Relaxed structures from a DFT study of C on P's site at the In core of the 90° Shockley partial in InP (F-43m)

They can include metastable forms and reference structures, such as a clean host or a free molecule. Learned potentials proposed many of the starting structures, and made any amorphous part.

The defect in the dipole's cell (CIn288P287, charge -1), relaxed in r2SCAN:
576
Lattice="20.4103 -20.5032 0.021 22.9027 20.5032 -0.0398 0 0 16.707" pbc="T T T"
P 16.287 -14.094 0.015
In 18.706 -13.244 0.011
P 11.418 -10.672 0.026
P 18.678 -10.68 0.011
In 21.093 -9.83 0.006
P 21.137 -7.268 0.008
P 28.302 -7.271 -0.001
In 8.949 -6.377 0.013
In 16.333 -6.4 0.003
In 23.547 -6.404 0.004
In 30.702 -6.431 0.014
P 30.773 -3.875 -0.005
P 37.694 -3.917 -0.004
P 8.855 -3.811 0.001
P 16.478 -3.842 -0.002
P 23.687 -3.844 -0.002
In 3.988 -2.978 0.005
In 18.926 -2.988 0.002
P 3.636 -0.429 0.016
In 8.184 0.516 0.035
P 36.89 2.936 0
P 22.059 2.987 -0.01
P 14.983 3.116 -0.012
In 39.301 3.845 -0.02
In 10.283 3.938 -0.007
In 17.366 3.908 0.002
In 24.484 3.86 -0.016
P 17.438 6.448 0.006
P 24.596 6.418 -0.009
P 31.884 6.354 0.032
In 34.308 7.241 -0.003
In 12.657 7.274 -0.01
In 19.833 7.288 -0.004
In 27.021 7.26 -0.005
P 12.653 9.808 -0.012
P 19.843 9.838 0
P 27.053 9.825 -0.009
In 15.048 10.643 0.028
In 22.241 10.696 -0.011
In 29.473 10.679 0.003
P 29.441 13.248 -0.016
P 22.193 13.253 -0.015
In 17.393 14.043 -0.007
In 24.597 14.108 -0.021
P 24.481 16.666 -0.036
In 19.64 17.5 -0.028
In 31.88 3.767 0.093
P 15.009 13.185 0.074
In 33.173 -3.061 0.241
In 14.529 0.606 0.217
P 33.92 -0.615 0.85
In 12.063 0.607 1.558
P 35.995 -0.602 1.781
In 12.675 -6.321 2.044
P 12.764 -3.739 1.959
P 30.021 -0.493 1.984
In 25.368 0.44 1.99
In 40.877 0.444 2.046
In 6.76 3.912 2.02
In 9.068 7.303 2.044
In 23.236 17.516 2.048
P 22.889 20.066 2.021
P 17.652 -17.507 2.095
In 20.064 -16.655 2.086
P 19.928 -14.099 2.093
P 27.092 -14.051 2.068
In 15.033 -13.275 2.105
In 22.334 -13.249 2.085
P 15.039 -10.69 2.1
P 22.294 -10.692 2.089
P 29.453 -10.665 2.082
In 31.864 -9.883 2.091
In 10.213 -9.771 2.116
In 17.465 -9.83 2.101
In 24.696 -9.838 2.081
P 31.85 -7.351 2.087
P 17.515 -7.259 2.106
P 24.724 -7.28 2.085
P 10.229 -7.178 2.102
In 19.944 -6.409 2.098
In 27.121 -6.421 2.082
P 27.22 -3.866 2.071
P 5.237 -3.816 2.107
P 20.09 -3.846 2.103
In 36.52 -3.105 2.1
In 22.519 -2.974 2.084
In 29.618 -3.031 2.077
In 7.655 -2.913 2.131
In 15.286 -2.931 2.07
P 15.891 -0.437 2.125
P 22.918 -0.43 2.061
In 4.805 0.442 2.125
In 18.268 0.431 2.111
P 4.407 2.981 2.069
P 11.428 3.049 2.052
P 18.497 2.986 2.087
P 25.699 2.988 2.061
In 35.554 3.704 2.09
In 28.165 3.812 2.064
In 20.895 3.857 2.085
In 13.79 3.959 2.065
P 35.513 6.312 2.073
P 21.002 6.413 2.086
P 28.241 6.386 2.076
P 13.845 6.487 2.091
In 30.678 7.232 2.123
In 16.251 7.276 2.097
In 23.407 7.279 2.083
P 16.25 9.817 2.111
P 23.438 9.839 2.081
P 30.704 9.819 2.091
In 18.64 10.675 2.091
In 25.85 10.695 2.08
P 18.59 13.224 2.09
P 25.817 13.259 2.072
In 20.976 14.093 2.074
In 28.232 14.124 2.078
P 20.85 16.647 2.059
In 34.232 -6.518 2.208
P 7.26 -0.368 2.217
P 33.04 2.871 2.23
P 34.17 -3.989 2.363
In 32.354 0.386 2.611
P 12.343 -0.438 3.9
In 28.82 0.417 4.032
In 37.121 0.414 4.003
P 30.639 -4.064 4.149
In 11.634 -2.901 4.106
P 3.548 -0.45 4.149
P 26.423 -0.442 4.131
P 39.613 -0.436 4.076
In 1.141 0.433 4.149
P 14.922 2.978 4.135
P 7.871 3.118 4.148
In 39.307 3.832 4.142
In 10.256 3.961 4.142
P 10.26 6.496 4.131
P 24.444 16.647 4.143
In 19.648 17.53 4.14
P 21.243 -17.52 4.186
In 23.638 -16.658 4.185
P 16.288 -14.106 4.187
P 23.516 -14.106 4.181
In 18.708 -13.254 4.182
In 25.907 -13.25 4.179
P 11.42 -10.683 4.196
P 18.684 -10.691 4.183
P 25.86 -10.702 4.178
In 28.253 -9.862 4.175
In 13.835 -9.78 4.181
In 21.099 -9.839 4.18
P 21.14 -7.278 4.18
P 28.25 -7.325 4.174
P 13.861 -7.191 4.166
In 30.663 -6.581 4.179
In 16.31 -6.371 4.191
In 23.55 -6.417 4.175
In 9.028 -6.245 4.193
P 23.68 -3.858 4.17
P 37.708 -3.891 4.201
P 16.426 -3.803 4.203
P 9.064 -3.633 4.194
In 3.941 -2.993 4.182
In 18.895 -2.968 4.187
In 26.086 -2.989 4.159
P 19.335 -0.433 4.245
In 14.731 0.409 4.219
In 21.771 0.436 4.181
P 29.354 2.941 4.175
P 22.074 2.986 4.17
P 36.873 2.967 4.161
In 17.313 3.839 4.171
In 24.499 3.851 4.154
P 31.878 6.348 4.232
P 17.409 6.395 4.183
P 24.613 6.415 4.164
In 34.311 7.226 4.165
In 12.657 7.302 4.178
In 19.805 7.256 4.174
In 27.036 7.272 4.161
P 12.646 9.836 4.175
P 19.828 9.811 4.175
P 27.08 9.845 4.162
In 15.055 10.628 4.207
In 22.225 10.679 4.169
In 29.502 10.724 4.172
P 22.176 13.236 4.164
P 29.51 13.309 4.158
In 17.394 14.062 4.183
In 24.577 14.091 4.157
In 31.86 3.76 4.312
P 15.029 13.161 4.25
In 32.933 -3.109 4.442
In 8.37 0.606 4.353
P 32.24 -0.634 5.078
In 10.839 0.599 5.653
P 30.164 -0.642 5.94
In 29.58 -3.132 6.227
P 36.133 -0.483 6.156
In 40.834 0.429 6.169
In 25.335 0.453 6.249
P 11.431 3.042 6.19
In 28.131 3.846 6.239
In 13.818 3.869 6.234
P 13.837 6.42 6.245
In 9.068 7.291 6.233
In 25.845 10.675 6.25
P 25.803 13.237 6.242
In 28.216 14.097 6.237
P 20.84 16.652 6.234
In 23.226 17.52 6.231
P 22.868 20.07 6.195
P 17.626 -17.517 6.278
In 20.042 -16.664 6.284
P 19.915 -14.106 6.278
P 27.09 -14.067 6.281
In 22.323 -13.257 6.277
In 15.074 -13.233 6.276
P 15.054 -10.659 6.267
P 22.284 -10.699 6.274
P 29.453 -10.672 6.264
In 31.857 -9.865 6.287
In 10.216 -9.776 6.283
In 17.481 -9.821 6.269
In 24.687 -9.849 6.275
P 17.527 -7.258 6.265
P 24.709 -7.292 6.27
P 31.847 -7.332 6.291
P 10.229 -7.183 6.278
In 27.109 -6.453 6.268
In 19.953 -6.409 6.268
In 12.667 -6.309 6.275
P 5.206 -3.851 6.258
P 20.096 -3.851 6.265
P 27.183 -3.902 6.259
P 12.736 -3.721 6.286
In 22.523 -2.982 6.26
In 36.501 -3.023 6.272
In 7.61 -2.921 6.256
In 15.24 -2.918 6.313
P 6.988 -0.432 6.261
P 22.919 -0.44 6.271
In 4.623 0.432 6.27
In 18.109 0.435 6.325
P 4.391 2.985 6.263
P 18.469 2.979 6.269
P 25.681 2.998 6.253
In 20.881 3.84 6.256
In 35.642 3.829 6.28
In 6.761 3.89 6.293
P 20.995 6.4 6.26
P 28.231 6.41 6.258
P 35.56 6.398 6.256
In 16.232 7.255 6.272
In 23.403 7.263 6.251
In 30.668 7.255 6.3
P 16.243 9.799 6.293
P 23.432 9.823 6.254
P 30.7 9.834 6.267
In 18.635 10.659 6.264
P 18.59 13.207 6.264
In 20.97 14.096 6.25
In 34.239 -6.512 6.352
P 34.185 -3.979 6.448
P 15.646 -0.38 6.446
P 33.219 2.935 6.404
In 33.798 0.436 6.802
P 10.543 -0.44 8.021
In 29.114 0.425 8.166
In 37.344 0.384 8.223
P 13.887 -7.222 8.345
P 30.762 -3.886 8.349
In 26.095 -2.962 8.341
In 11.264 -2.902 8.27
P 26.615 -0.435 8.262
P 39.754 -0.448 8.301
In 21.736 0.436 8.345
In 8.166 0.453 8.314
P 22.056 2.984 8.35
P 29.391 2.97 8.303
In 39.295 3.84 8.335
In 10.274 3.913 8.271
In 24.482 3.857 8.341
P 24.595 6.414 8.347
P 10.251 6.455 8.313
In 34.31 7.239 8.348
In 12.65 7.262 8.326
In 19.827 7.282 8.35
In 27.02 7.256 8.35
P 12.65 9.799 8.338
P 27.052 9.821 8.345
In 22.234 10.689 8.343
P 22.182 13.244 8.338
P 29.439 13.242 8.335
In 17.388 14.045 8.348
In 24.584 14.096 8.331
P 24.459 16.651 8.317
In 19.633 17.5 8.327
P 21.26 -17.516 8.376
In 23.665 -16.658 8.395
P 16.286 -14.098 8.37
P 23.524 -14.104 8.368
In 18.704 -13.246 8.368
In 25.919 -13.245 8.382
P 11.419 -10.674 8.375
P 18.677 -10.682 8.364
P 25.882 -10.688 8.366
In 13.841 -9.801 8.362
In 21.092 -9.831 8.361
In 28.277 -9.83 8.356
P 21.136 -7.269 8.361
P 28.297 -7.28 8.357
In 8.947 -6.373 8.366
In 16.331 -6.401 8.36
In 23.546 -6.405 8.355
In 30.697 -6.44 8.37
P 37.687 -3.915 8.353
P 8.848 -3.811 8.361
P 16.473 -3.844 8.36
P 23.687 -3.844 8.351
In 3.964 -2.994 8.353
In 18.922 -2.99 8.361
P 3.521 -0.458 8.376
P 19.319 -0.451 8.377
In 1.105 0.431 8.352
P 36.886 2.932 8.353
P 7.92 3.007 8.389
P 14.97 3.111 8.362
In 31.881 3.766 8.446
In 17.354 3.902 8.36
P 17.432 6.442 8.362
P 31.884 6.354 8.385
P 19.837 9.832 8.355
In 15.044 10.639 8.379
In 29.473 10.675 8.357
P 15.006 13.181 8.428
In 33.155 -3.056 8.589
In 14.531 0.599 8.572
P 33.902 -0.624 9.19
In 11.999 0.678 9.764
P 35.989 -0.588 10.165
P 12.731 -3.689 10.314
P 30.017 -0.495 10.341
In 25.371 0.439 10.346
P 22.289 -10.69 10.446
P 29.456 -10.689 10.44
In 31.863 -9.894 10.443
In 24.689 -9.827 10.443
P 31.85 -7.362 10.44
P 24.72 -7.273 10.441
P 10.232 -7.184 10.449
In 27.12 -6.422 10.438
In 12.665 -6.285 10.4
P 27.219 -3.867 10.427
In 22.519 -2.974 10.437
In 29.618 -3.033 10.431
In 15.266 -2.946 10.427
P 22.922 -0.432 10.421
In 4.71 0.445 10.427
In 40.865 0.437 10.416
P 18.48 2.98 10.447
P 25.7 2.987 10.416
P 11.378 3.078 10.388
In 35.556 3.699 10.447
In 20.883 3.85 10.442
In 28.166 3.812 10.418
In 13.748 3.968 10.422
P 35.511 6.309 10.426
P 20.995 6.407 10.44
P 28.242 6.385 10.431
P 13.833 6.49 10.438
In 9.066 7.275 10.413
In 16.241 7.272 10.449
In 23.401 7.274 10.437
P 23.434 9.834 10.434
P 30.705 9.818 10.446
In 18.633 10.67 10.445
In 25.846 10.69 10.432
P 18.584 13.219 10.444
P 25.811 13.253 10.423
In 20.971 14.088 10.429
In 28.226 14.115 10.425
P 20.844 16.64 10.413
In 23.228 17.509 10.404
P 22.871 20.057 10.407
P 17.636 -17.514 10.456
In 20.042 -16.655 10.455
P 19.922 -14.099 10.453
P 27.109 -14.124 10.456
In 15.03 -13.277 10.458
In 22.328 -13.248 10.455
P 15.038 -10.691 10.452
In 10.216 -9.776 10.466
In 17.464 -9.832 10.455
P 17.516 -7.262 10.46
In 19.944 -6.412 10.451
P 20.092 -3.85 10.458
P 5.225 -3.823 10.456
In 36.518 -3.088 10.458
In 7.646 -2.941 10.492
P 7.182 -0.39 10.499
P 15.824 -0.445 10.521
In 18.219 0.428 10.491
P 4.481 2.996 10.452
In 30.68 7.23 10.477
P 16.243 9.812 10.465
In 34.23 -6.517 10.561
P 33.039 2.87 10.583
In 6.913 3.819 10.635
P 34.169 -3.988 10.708
In 32.353 0.383 10.954
P 12.05 -0.339 12.277
In 37.15 0.412 12.347
In 28.823 0.42 12.386
In 10.022 3.823 12.442
P 21.247 -17.523 12.541
In 23.645 -16.674 12.536
P 16.285 -14.106 12.54
P 23.526 -14.114 12.536
In 18.702 -13.252 12.538
In 25.919 -13.244 12.524
P 11.42 -10.685 12.549
P 18.681 -10.69 12.537
P 25.859 -10.697 12.53
In 28.255 -9.867 12.525
In 13.833 -9.777 12.53
In 21.094 -9.836 12.534
P 21.14 -7.277 12.534
P 28.252 -7.329 12.527
P 13.86 -7.185 12.51
In 30.665 -6.583 12.531
In 16.312 -6.375 12.545
In 23.546 -6.409 12.528
In 9.025 -6.28 12.541
P 30.643 -4.066 12.502
P 23.682 -3.853 12.523
P 9.063 -3.67 12.531
In 3.945 -2.994 12.534
In 18.894 -2.974 12.539
In 26.089 -2.988 12.514
In 11.598 -2.875 12.471
P 3.577 -0.45 12.525
P 26.429 -0.441 12.486
P 39.633 -0.443 12.457
In 1.158 0.43 12.518
In 21.763 0.433 12.534
In 7.843 0.995 12.502
P 29.356 2.943 12.53
P 14.881 2.985 12.488
P 22.071 2.983 12.522
P 36.869 2.965 12.522
C 7.923 3.141 12.499
In 17.291 3.832 12.526
In 39.297 3.833 12.5
In 24.498 3.85 12.507
P 10.234 6.389 12.489
P 17.397 6.389 12.536
P 24.61 6.414 12.517
In 34.311 7.224 12.518
In 12.616 7.259 12.523
In 19.798 7.25 12.527
In 27.034 7.271 12.515
P 12.629 9.802 12.528
P 19.825 9.806 12.528
P 27.077 9.844 12.515
In 22.222 10.677 12.523
In 29.499 10.719 12.526
P 22.177 13.234 12.517
P 29.503 13.305 12.509
In 17.387 14.055 12.536
In 24.579 14.09 12.51
P 24.449 16.645 12.497
In 19.651 17.525 12.498
P 37.709 -3.897 12.552
P 16.424 -3.809 12.555
P 19.324 -0.438 12.6
In 14.58 0.426 12.554
P 31.879 6.346 12.587
In 15.038 10.611 12.559
P 15.021 13.148 12.603
In 31.863 3.758 12.667
In 32.939 -3.113 12.79
P 32.252 -0.636 13.428
P 30.176 -0.637 14.288
In 6.919 3.838 14.356
P 36.15 -0.484 14.5
In 40.866 0.431 14.531
In 11.365 0.653 14.474
P 11.383 3.144 14.542
P 17.625 -17.517 14.63
In 20.038 -16.664 14.63
P 19.915 -14.104 14.628
P 27.112 -14.111 14.596
In 22.323 -13.255 14.618
In 15.072 -13.232 14.628
P 15.054 -10.66 14.615
P 22.283 -10.696 14.625
P 29.458 -10.679 14.614
In 31.859 -9.867 14.638
In 10.218 -9.782 14.638
In 17.48 -9.822 14.624
In 24.682 -9.834 14.618
P 17.529 -7.26 14.618
P 24.709 -7.281 14.62
P 31.849 -7.333 14.643
P 10.23 -7.189 14.632
In 19.954 -6.411 14.621
In 27.111 -6.448 14.617
In 12.669 -6.316 14.62
P 20.099 -3.854 14.615
P 27.19 -3.897 14.612
P 5.237 -3.818 14.611
P 12.737 -3.719 14.623
In 29.588 -3.126 14.578
In 22.524 -2.982 14.613
In 36.509 -3.025 14.622
In 7.656 -2.926 14.576
P 7.201 -0.368 14.556
P 22.926 -0.442 14.615
In 4.727 0.452 14.605
In 25.338 0.455 14.599
P 4.492 3.002 14.572
P 18.463 2.977 14.615
P 25.683 3 14.605
In 20.878 3.84 14.605
In 28.132 3.848 14.592
In 35.643 3.834 14.635
In 13.821 3.913 14.589
P 13.83 6.448 14.602
P 20.995 6.401 14.612
P 28.231 6.412 14.611
P 35.558 6.401 14.612
In 9.069 7.284 14.565
In 16.235 7.262 14.626
In 23.403 7.267 14.603
P 16.242 9.804 14.646
P 23.437 9.829 14.607
P 30.7 9.835 14.62
In 18.636 10.66 14.616
In 25.85 10.686 14.603
P 18.594 13.208 14.615
P 25.817 13.252 14.596
In 20.975 14.096 14.604
In 28.231 14.117 14.592
P 20.85 16.651 14.589
In 23.237 17.52 14.587
P 22.899 20.069 14.567
In 34.241 -6.513 14.704
In 15.244 -2.916 14.662
In 18.072 0.435 14.661
In 30.668 7.255 14.653
P 34.191 -3.977 14.801
P 15.587 -0.366 14.759
P 33.222 2.933 14.761
In 33.827 0.438 15.144
P 10.542 -0.497 16.542
In 29.114 0.426 16.517
In 11.295 -2.984 16.644
P 26.614 -0.434 16.613
P 39.761 -0.448 16.65
In 37.357 0.392 16.556
P 7.922 3.049 16.615
P 21.278 -17.516 16.702
In 23.683 -16.661 16.679
P 23.531 -14.105 16.702
In 25.921 -13.237 16.673
P 25.885 -10.681 16.695
In 13.843 -9.809 16.711
In 28.279 -9.822 16.698
P 13.893 -7.233 16.687
In 26.096 -2.961 16.692
P 19.329 -0.45 16.693
In 1.185 0.434 16.693
In 21.743 0.438 16.682
P 29.391 2.971 16.656
P 10.256 6.473 16.666
